Relaxed structures from a DFT study of interstitial Zn near the interface of amorphous SiO2 on amorphous InGaZnO4 (model 2)

They can include metastable forms and reference structures, such as a clean host or a free molecule. Learned potentials proposed many of the starting structures, and made any amorphous part.

A periodic cell (Ga20In20O150Si35Zn20), relaxed in r2SCAN:
245
Lattice="11 0 0 0 11 0 0 0 26.7144" pbc="T T T"
In 0.059 9.019 0.006
O 7.058 1.5 0.127
In 8.503 5.884 0.135
O 3.539 9.046 0.085
Zn 9.068 1.14 0.195
Zn 10.756 3.507 0.591
O 7.27 4.021 0.562
O 6.746 6.979 0.734
O 6.838 9.548 0.89
O 9.802 10.512 0.927
Zn 5.986 0.273 1.047
Ga 2.595 10.504 1.064
Zn 2.729 7.554 1.215
O 9.778 7.741 1.2
Zn 2.363 2.545 1.701
O 4.033 6.24 1.681
O 4.281 0.021 1.757
O 9.584 2.387 1.757
O 1.496 9.16 1.789
O 1.053 4.079 1.983
O 1.67 0.826 2.111
O 9.153 5.324 2.094
In 8.548 9.187 2.193
Zn 10.789 6.549 2.323
Zn 10.624 0.706 2.385
In 7.956 3.445 2.553
In 5.791 6.659 2.59
O 3.547 3.299 2.945
O 1.565 6.829 2.915
O 6.635 1.936 3.18
In 2.914 5.24 3.17
O 7.55 7.63 3.434
Ga 4.62 10.235 3.42
O 9.011 10.774 3.45
O 6.822 5.059 3.641
Ga 1.707 8.579 3.618
O 3.61 8.726 3.685
O 6.419 10.158 3.732
In 0.125 3.611 3.775
Ga 8.575 5.985 3.837
Zn 4.889 2.366 3.929
Zn 1.989 0.825 4.208
O 0.235 1.637 4.193
Ga 7.437 0.652 4.284
O 3.926 0.609 4.438
O 9.207 4.092 4.368
O 4.492 6.245 4.435
O 10.166 6.756 4.375
O 0.993 10.016 4.58
O 1.633 4.649 5.026
Zn 10.139 0.104 5.065
Zn 6.934 8.657 5.111
Ga 5.813 5.128 5.321
O 8.68 1.406 5.444
O 4.673 3.609 5.482
Ga 3.794 7.706 5.471
O 1.867 7.796 5.539
Ga 2.874 3.579 6.004
O 5.089 9.005 5.973
O 8.413 9.566 6.018
In 0.315 6.328 6.086
O 6.693 6.753 6.096
O 6.231 0.966 6.162
O 2.411 1.791 6.201
In 9.112 3.288 6.363
Ga 1.163 9.521 6.423
In 4.391 0.066 6.451
O 7.082 4.243 6.476
O 0.01 0.002 6.856
O 9.558 5.4 7.025
Zn 7.966 0.359 7.089
O 4.017 6.719 7.103
O 2.745 9.973 7.249
Ga 0.887 1.552 7.293
Zn 6.307 2.613 7.274
O 0.015 3.161 7.28
Ga 7.735 5.839 7.354
O 10.961 8.377 7.441
Ga 9.141 8.862 7.52
Zn 5.629 7.714 7.576
O 3.095 4.042 7.763
O 8.245 2.129 7.933
O 1.16 6.127 8.132
Ga 3.001 5.816 8.289
O 8.25 7.487 8.34
O 4.504 0.82 8.539
Zn 10.91 4.609 8.732
O 8.445 10.178 8.675
Zn 3.25 2.393 8.764
O 1.617 1.362 8.993
O 6.737 5.748 9.041
O 5.447 8.956 8.976
O 6.29 3.058 9.208
Ga 0.668 7.822 9.185
In 3.565 9.895 9.16
O 2.531 8.001 9.63
Ga 8.365 2.768 9.674
O 9.15 4.479 9.754
Ga 8.556 6.253 9.846
Zn 9.85 10.832 9.876
O 9.919 1.72 10.004
Ga 5.561 4.606 9.987
O 3.88 5.666 9.971
O 10.324 7 10.133
In 7.119 9.142 10.136
Ga 0.63 2.232 10.315
O 1.182 3.985 10.264
O 0.27 9.496 10.252
In 5.427 1.471 10.408
O 4.085 3.128 10.438
O 3.443 10.841 11.024
Ga 3.428 7.281 11.147
Ga 2.762 4.298 11.19
O 7.899 7.353 11.242
O 7.512 2.11 11.267
O 6.1 10.695 11.326
O 8.718 9.979 11.374
O 5.115 7.931 11.722
O 6.129 4.801 11.797
In 9.911 8.311 11.811
In 1.497 10.389 11.759
O 0.978 1.379 11.859
O 2.69 5.958 12.243
O 2.626 8.623 12.423
In 7.717 0.424 12.545
In 4.467 9.786 12.552
Zn 7.051 3.398 12.745
In 6.443 6.641 12.67
O 2.878 3.463 12.837
O 10.722 6.814 12.991
O 0.068 9.562 13.181
Zn 1.488 7.305 13.346
O 6.314 1.811 13.596
In 1.476 2.178 13.72
Zn 9.501 5.679 13.654
O 8.519 4.099 13.869
O 1.877 0.142 14.072
O 8.014 6.957 14.077
In 3.266 5.009 14.158
O 5.327 10.475 14.214
O 10.552 2.505 14.287
O 8.272 10.737 14.328
O 5.081 6.229 14.357
Si 0.733 10.124 14.569
Si 5.488 0.985 14.732
O 4.013 1.654 14.943
Si 9.44 3.333 15.023
O 2.126 6.494 15.114
O 2.196 3.499 15.324
O 1.374 8.89 15.395
O 10.639 10.777 15.544
Si 8.017 7.517 15.616
O 3.94 8.299 15.617
Si 9.085 10.333 15.623
Si 5.12 7.205 15.692
O 9.056 8.715 15.826
O 8.423 2.502 15.947
O 10.081 4.594 15.919
O 6.496 8.002 15.859
Si 3.38 2.664 16.024
Si 2.422 7.841 15.987
O 6.185 1.118 16.195
O 4.553 3.774 16.28
O 8.388 6.356 16.679
Si 7.63 1.415 16.848
O 8.472 0.047 16.95
O 4.854 6.261 16.972
O 2.793 1.887 17.278
Si 9.53 5.362 17.264
Si 4.979 4.749 17.5
O 2.314 7.739 17.579
O 6.47 4.458 17.957
O 10.583 6.228 18.147
O 0.618 0.763 18.329
O 7.46 2.053 18.327
O 8.977 4.252 18.291
Si 1.913 1.739 18.604
O 3.952 4.492 18.706
Si 7.58 3.603 18.761
O 1.378 3.157 19.17
Si 2.559 7.892 19.168
O 9.909 9.704 19.28
Si 10.837 0.025 19.549
O 2.933 1.034 19.647
O 3.062 9.369 19.581
Si 10.878 6.522 19.734
O 3.675 6.88 19.715
O 1.168 7.48 19.863
Si 3.871 5.335 20.098
O 9.898 1.107 20.326
O 7.398 3.766 20.342
Si 2.616 10.664 20.448
O 0.128 5.091 20.477
O 9.704 7.381 20.472
Si 1.266 3.936 20.591
Si 9.314 8.95 20.631
O 1.016 10.584 20.585
O 2.663 4.689 20.938
O 5.269 5.272 20.854
O 7.721 9.031 20.978
Si 6.469 4.418 21.491
O 1.027 2.801 21.722
Si 9.405 0.575 21.785
O 9.86 9.969 21.834
O 7.784 0.535 21.876
O 3.277 10.79 21.893
Si 7.243 10.016 22.21
O 5.794 3.188 22.285
O 5.649 9.893 22.28
O 7.302 5.436 22.387
O 10.069 1.506 22.919
Si 4.42 10.642 23.006
Si 0.501 2.245 23.143
O 9.651 5.022 23.407
O 8.804 7.426 23.358
O 4.977 1.044 23.584
Si 8.287 5.896 23.575
Si 5.325 2.611 23.692
O 7.856 9.76 23.696
O 1.422 1.21 24.005
O 3.952 3.332 24.218
O 0.506 3.48 24.166
O 3.802 9.809 24.232
O 1.001 5.991 24.268
Si 8.89 8.695 24.364
Si 10.823 4.892 24.485
O 6.501 2.925 24.771
O 3.304 7.271 24.811
O 10.349 9.169 24.788
O 7.634 5.684 25.004
Si 4.023 8.642 25.319
Si 2.106 6.345 25.395
O 5.623 8.405 25.413
Si 1.238 1.252 25.631
Si 3.49 3.503 25.753
O 8.19 8.258 25.785
O 2.768 4.93 25.957
O 10.294 4.905 26.036
O 10.82 1.828 26.157
O 1.564 10.79 26.229
O 2.411 2.333 26.259
Si 6.423 2.97 26.395
Si 6.761 8.32 26.531
O 1.355 7.149 26.578
O 4.801 3.174 26.695

A periodic cell (Ga40In40O300Si70Zn41, charge +2), relaxed in HSE06:
491
Lattice="11 11 0 -11 11 0 0 0 26.7144" pbc="T T T"
In -2.646 5.686 0.015
In -2.612 16.696 0.027
In 0.033 20.039 0.035
O -7.426 9.061 0.137
In 0.018 9.063 0.057
O 3.557 9.079 0.114
Zn 9.03 12.149 0.205
Zn -1.973 12.165 0.191
O -4.026 12.42 0.152
O 6.976 12.408 0.185
O -3.773 3.911 0.542
O -3.758 14.917 0.534
Zn -0.261 3.507 0.592
Zn -0.255 14.512 0.602
O -4.262 6.869 0.723
O 6.755 6.862 0.712
O -4.137 9.443 0.896
O 6.848 9.427 0.888
Zn -5.105 11.087 0.901
Zn 5.887 11.069 0.914
O -1.23 10.576 0.971
O 9.782 10.55 0.959
Ga -8.423 10.53 1.096
Ga 2.563 10.554 1.079
Zn 2.713 7.606 1.218
Zn 2.711 18.583 1.228
O -1.18 18.849 1.308
O -1.177 7.894 1.35
Zn 2.365 2.583 1.719
O 4.012 6.293 1.705
O -1.467 13.416 1.745
Zn 2.357 13.602 1.725
O 4.006 17.274 1.725
O -1.463 2.41 1.752
O 1.495 9.203 1.801
O -6.737 11.033 1.79
O 4.244 11.039 1.786
O 1.493 20.185 1.805
O 1.013 4.101 2.003
O -1.922 5.355 2.028
O 1.004 15.106 2.026
O -9.332 11.865 2.146
O 1.649 11.882 2.137
O -1.914 16.346 2.054
In 8.557 9.227 2.221
Zn -0.226 6.544 2.272
In -2.449 9.263 2.256
Zn -0.23 17.534 2.293
Zn -0.398 0.745 2.393
Zn -0.416 11.779 2.407
In -3.07 3.46 2.569
In -5.228 6.685 2.584
In 5.785 6.676 2.569
In -3.062 14.46 2.577
O 1.53 6.861 2.955
O -7.51 14.35 3.025
O 3.492 14.354 3.032
O 1.529 17.849 2.951
In 2.887 5.294 3.168
In 2.889 16.293 3.21
O -3.504 7.677 3.434
O 7.503 7.67 3.431
O -4.356 13.062 3.384
O 6.631 13.065 3.376
Ga -6.408 10.287 3.47
Ga 4.568 10.299 3.469
O 8.955 10.816 3.494
O -2.032 10.857 3.521
O -4.205 5.114 3.648
Ga 1.655 8.628 3.617
O -4.204 16.107 3.638
Ga 1.664 19.61 3.624
O -7.438 8.785 3.732
O 3.548 8.792 3.73
In 0.099 3.613 3.782
Ga -2.466 6.032 3.758
O -4.611 10.226 3.781
O 6.363 10.225 3.761
In 0.116 14.656 3.832
Ga -2.461 17.018 3.792
Zn -6.156 13.415 4.002
Zn 4.841 13.436 4.027
O 0.169 1.647 4.202
Zn -9.059 11.837 4.238
Zn 1.939 11.86 4.215
O 0.191 12.682 4.235
O -1.816 4.093 4.347
Ga 7.411 11.681 4.329
O 4.464 6.292 4.424
O -0.895 6.753 4.369
Ga -3.588 11.7 4.381
O -1.812 15.092 4.387
O 4.471 17.297 4.441
O -0.892 17.731 4.416
O -7.103 11.646 4.499
O 3.873 11.664 4.491
O 0.949 10.043 4.615
O 0.943 21.026 4.603
O 1.559 4.677 5.052
Zn -4.086 8.715 5.108
Zn 6.9 8.716 5.089
Zn 10.099 11.119 5.11
Zn -0.885 11.152 5.134
O 1.572 15.689 5.106
Ga -5.224 16.189 5.306
Ga 5.777 16.197 5.324
Ga 3.746 7.755 5.446
Ga -7.264 7.75 5.464
O 1.81 7.83 5.564
O -2.364 12.388 5.639
O 8.612 12.359 5.595
O -6.38 14.683 5.58
O 4.62 14.701 5.608
O 1.814 18.813 5.555
Ga 2.807 3.62 6.04
In 0.318 6.35 6
O -5.954 9.047 5.976
O 5.034 9.066 5.97
O -4.339 6.803 6.148
O 6.656 6.787 6.13
O -2.631 9.592 6.066
O 8.319 9.604 6.08
Ga 2.817 14.669 6.126
In 0.277 17.38 6.111
O -8.653 12.834 6.198
In -2.012 3.269 6.321
O -4.83 12.015 6.274
O 6.148 12.035 6.284
O 2.397 12.864 6.283
O -3.923 4.3 6.43
In -1.97 14.302 6.391
O -3.93 15.294 6.411
Ga 1.117 20.519 6.445
Ga 1.141 9.548 6.455
In -6.662 11.084 6.513
In 4.309 11.138 6.51
O -0.001 0.003 6.892
O 0.025 11.034 6.918
O -1.423 5.399 7.028
O 3.977 6.756 7.063
O -1.444 16.382 7.139
O 3.962 17.736 7.077
Zn 7.838 11.426 7.23
Zn -4.86 13.762 7.245
Ga 0.879 1.542 7.325
O -0.146 3.061 7.259
Ga -3.228 5.881 7.3
O -8.294 9.935 7.269
O 2.718 9.963 7.296
Zn -3.149 11.467 7.255
Zn 6.151 13.755 7.277
Ga -3.261 16.863 7.328
Ga 0.905 12.571 7.373
O -0.116 14.093 7.389
O -0.107 19.363 7.438
Zn -5.455 7.798 7.508
Zn 5.576 7.821 7.485
O -0.063 8.442 7.532
Ga -1.889 8.918 7.548
Ga -1.914 19.886 7.538
O 2.841 4.098 7.804
O 2.869 15.138 7.896
O 1.114 6.141 8.136
O 8.058 13.322 8.096
O -2.969 13.36 8.121
O 1.083 17.148 8.202
Ga 2.991 5.877 8.288
Zn -0.114 4.589 8.419
O -2.691 7.483 8.376
Ga 2.973 16.957 8.379
O -2.8 18.492 8.362
O -6.595 11.681 8.606
O 4.438 11.708 8.622
Zn -0.078 15.601 8.64
O -2.606 10.209 8.73
O 8.428 10.194 8.739
Zn -7.665 13.524 8.839
Zn 3.353 13.525 8.876
O -3.941 5.48 9.046
O -5.59 8.847 9.045
O -9.369 12.538 9.001
O -5.569 14.136 9.013
O 5.456 8.826 9.054
O 1.655 12.478 9.063
O 5.507 14.121 9.068
O -3.867 16.371 9.075
Ga 0.696 7.823 9.186
In -7.508 9.795 9.188
In 3.607 9.799 9.174
Ga 0.648 18.869 9.236
O 2.533 7.922 9.641
O 2.563 18.812 9.617
Ga -2.405 2.721 9.778
O 4.035 5.744 9.847
Ga -2.403 6.251 9.823
Ga -2.438 13.8 9.798
Ga -2.32 17.257 9.835
Ga -5.387 15.728 9.916
Ga 5.628 15.718 9.948
O 4.089 16.749 9.9
O -1.584 4.467 9.991
Zn 9.907 10.648 9.956
Zn -1.17 10.752 9.956
O 0.551 20.634 10.019
O -1.023 1.584 10.124
O -1.04 12.641 10.069
O -0.577 6.893 10.21
In -3.947 9.138 10.189
In 7.158 9.056 10.162
O -1.559 15.47 10.168
O -0.718 18.17 10.234
O 0.231 9.403 10.402
In -5.713 12.439 10.406
In 5.315 12.421 10.444
Ga 0.681 13.118 10.449
Ga 0.703 2.091 10.456
O 1.113 3.91 10.724
O -7.303 13.717 10.824
O 3.738 13.756 10.849
O 1.033 14.907 10.82
Ga 3.556 7.148 11.134
O -7.596 10.65 11.071
O 3.473 10.683 11.06
O -3.625 13.194 11.13
O 7.412 13.167 11.14
O -3.031 7.309 11.248
O -3.175 18.226 11.181
Ga 3.558 18.161 11.158
Zn -0.146 5.202 11.283
O -4.946 10.701 11.307
O 6.139 10.657 11.287
O -2.324 9.938 11.426
O 8.782 9.822 11.473
Ga 2.764 4.012 11.63
Ga 2.728 15.023 11.628
O 5.196 7.815 11.803
O -5.786 7.929 11.789
In -9.511 10.186 11.805
In 1.59 10.25 11.834
O -5.09 15.778 11.753
O 6.135 15.836 11.759
In -1.131 8.276 11.875
O 0.948 1.194 11.991
O 0.815 12.172 11.986
Zn -0.442 15.656 12.003
O 2.807 5.811 12.252
O 2.948 16.773 12.289
In -1.403 18.98 12.267
O -8.336 8.403 12.404
O 2.692 8.457 12.385
In 7.715 11.425 12.434
In -3.392 11.482 12.464
In -6.579 9.723 12.63
In 4.548 9.654 12.559
In -4.479 6.622 12.713
Zn -4.125 14.415 12.729
Zn 6.954 14.39 12.731
In -4.421 17.475 12.74
O -0.274 6.416 12.785
O -0.256 17.347 12.829
Zn 1.401 18.125 13.241
Zn 1.46 7.241 13.292
O 0.17 20.139 13.297
O 2.623 3.494 13.381
O 0.22 9.037 13.372
O 2.586 14.476 13.379
O -4.85 12.789 13.46
O 6.218 12.793 13.507
O -0.648 14.303 13.576
In 1.094 13.032 13.849
O -2.94 15.52 13.759
O -2.914 18.475 13.822
In 1.235 1.925 13.92
O -2.721 4.268 13.883
O 1.94 10.912 13.935
O -0.651 2.756 13.993
O -9.01 10.851 13.96
Zn -1.516 5.82 14.056
O -2.909 7.191 14.085
O 5.283 10.486 14.2
O -2.71 10.732 14.162
In 3.363 5.125 14.321
O -5.733 10.505 14.254
O 8.365 11.05 14.256
In 3.371 16.092 14.329
O -5.805 6.271 14.411
O 5.167 6.266 14.405
Si 0.839 9.96 14.6
Si 0.825 20.934 14.588
Si -5.546 12.024 14.731
Si 5.467 11.986 14.72
Si -1.776 14.821 14.663
Si -1.732 3.429 14.909
O 2.058 6.574 15.094
O -6.967 12.706 15.113
O 4.044 12.688 15.078
O 2.082 17.513 15.089
O -0.306 10.915 15.195
O 10.772 10.937 15.284
Si -2.924 18.79 15.416
Si -1.848 10.463 15.452
Si 9.208 10.544 15.489
O -2.441 13.57 15.481
Si -2.988 7.735 15.638
O -7.089 8.275 15.61
O 3.942 8.288 15.613
Si -5.843 7.267 15.731
Si 5.211 7.295 15.701
O 6.531 8.181 15.739
O 1.59 13.584 15.715
O -1.846 19.942 15.668
O 1.331 19.91 15.709
O 1.657 2.693 15.755
O -1.085 4.742 15.812
O -1.89 8.878 15.821
O 1.389 8.998 15.762
O -1.057 15.729 15.825
O -4.52 8.155 15.877
O 8.395 13.583 15.925
Si 2.414 18.793 16.045
Si 2.451 7.842 16.068
O 6.27 12.059 16.129
O -4.651 12.242 16.058
Si 3.109 13.457 16.127
O 3.908 4.075 16.207
Si -7.839 13.533 16.178
O 3.841 15.014 16.22
O -2.607 17.62 16.455
Si -3.172 12.617 16.576
O -2.647 6.549 16.669
O -2.331 11.258 16.751
Si 7.672 12.43 16.805
O 8.668 11.175 16.872
O -6.085 6.271 16.973
O 5.008 6.335 16.98
Si -1.576 16.573 17.113
Si -1.604 5.451 17.238
Si 4.752 4.818 17.439
Si 4.732 15.74 17.431
O 2.462 7.526 17.626
O 3.14 12.866 17.61
O 6.17 15.067 17.553
O 2.428 18.531 17.612
O -7.791 12.935 17.656
O -4.862 15.086 17.661
O -0.462 17.313 18.032
O -0.49 6.185 18.138
O -3.209 13.212 18.067
O -2.324 4.377 18.166
O -2.376 15.678 18.177
O 7.495 13.005 18.3
O 0.783 0.791 18.411
O 0.732 11.755 18.408
Si 7.336 14.58 18.58
Si -3.571 14.69 18.561
O 3.85 4.746 18.744
Si 2.013 12.736 18.758
Si -8.929 12.755 18.787
O 3.952 15.627 18.81
Si 2.547 7.911 19.195
O 1.418 14.169 19.201
Si 2.538 18.894 19.179
O -1.076 20.774 19.244
O 1.471 3.178 19.258
O -1.106 9.737 19.273
O 2.96 9.444 19.444
O -8.025 9.417 19.462
Si -0.145 11.03 19.578
Si 10.89 11.057 19.565
Si -0.185 17.553 19.631
Si -0.16 6.524 19.716
O 1.114 7.499 19.787
O 1.12 18.484 19.803
O -8.048 12.045 19.944
O 2.899 12.067 19.936
O 3.66 17.99 19.87
O 3.649 7.036 19.953
O -3.84 14.747 20.131
O 7.024 14.87 20.105
Si 3.838 5.466 20.202
Si 3.803 16.436 20.218
O -1.056 1.136 20.339
O 0.035 16.105 20.346
O -1.322 7.398 20.438
O -1.09 12.107 20.35
O -1.338 18.427 20.374
O 0.119 5.108 20.461
Si -8.414 10.585 20.523
Si 2.565 10.601 20.515
Si 1.282 3.985 20.649
Si -1.7 8.968 20.616
O -10.009 10.539 20.643
O 0.97 10.523 20.648
Si 1.193 14.99 20.581
Si -1.694 19.995 20.57
O 5.242 5.347 20.923
O 7.718 9.077 20.928
O 2.645 4.775 21.025
O -3.288 9.036 20.974
O 2.543 15.793 20.97
O 5.114 16.356 21.106
Si -4.545 15.425 21.414
Si 6.394 15.468 21.46
O 0.936 13.885 21.735
O 1.02 2.866 21.782
O -1.166 9.961 21.84
O 9.843 9.972 21.809
Si -1.595 11.572 21.803
Si 9.427 11.585 21.784
O 3.229 10.476 21.947
O -3.211 11.518 21.926
O 7.81 11.545 21.903
O -7.773 10.459 21.966
O -3.567 5.422 22.194
Si -3.733 9.991 22.239
Si 7.278 10.018 22.204
O -3.552 16.382 22.204
O -5.322 9.864 22.33
O 5.689 9.89 22.295
O -5.175 14.236 22.29
O 5.878 14.216 22.319
O -0.916 1.505 22.929
O -0.943 12.51 22.937
Si -6.579 10.587 23.018
Si 4.426 10.587 22.998
Si 0.498 2.26 23.177
Si 0.474 13.275 23.153
O -2.174 18.385 23.328
O -1.329 4.976 23.385
O -2.151 7.375 23.353
O -6.131 12.081 23.412
O 4.863 12.075 23.422
O -1.303 16.001 23.383
Si -2.697 5.848 23.479
Si -2.686 16.849 23.477
Si -5.714 13.608 23.645
O -3.132 9.69 23.724
O 7.876 9.71 23.689
Si 5.301 13.594 23.661
O -9.583 12.217 24.03
O 1.4 12.231 24.003
O 0.506 3.472 24.229
O -7.062 14.345 24.209
O 3.958 14.35 24.212
O 0.519 14.483 24.21
O 0.971 5.997 24.302
O 3.91 9.856 24.326
O 1 17.004 24.291
Si -2.094 8.626 24.378
O -7.092 9.882 24.362
Si -2.101 19.636 24.352
Si -0.19 4.885 24.495
Si -0.167 15.899 24.492
O 3.251 7.317 24.825
O -0.666 9.142 24.841
O -4.557 13.8 24.772
O 6.451 13.768 24.796
O 3.281 18.324 24.823
O -0.667 20.133 24.821
O -3.446 5.582 24.853
O -3.414 16.588 24.864
Si 2.079 6.366 25.417
Si -6.951 8.646 25.372
Si 4.032 8.637 25.356
Si 2.105 17.374 25.406
O -5.366 8.331 25.456
O 5.612 8.303 25.451
Si 1.214 12.286 25.628
Si 1.226 1.268 25.652
Si 3.468 3.519 25.736
Si 3.472 14.52 25.735
O -2.788 8.107 25.784
O -2.803 19.135 25.759
O 2.791 15.963 25.949
O -0.768 4.901 26.03
O 2.77 4.955 25.952
O -0.737 15.912 26.031
O -0.193 1.826 26.183
O 1.55 10.833 26.246
O -0.204 12.845 26.164
O -9.439 10.812 26.262
O -8.615 13.365 26.272
O 2.373 13.378 26.257
Si -4.641 13.876 26.387
Si 6.351 13.854 26.407
Si -4.207 8.216 26.539
Si 6.785 8.207 26.521
O 1.333 7.15 26.615
O 1.351 18.16 26.597
O 4.752 14.147 26.702
O -6.24 14.167 26.694
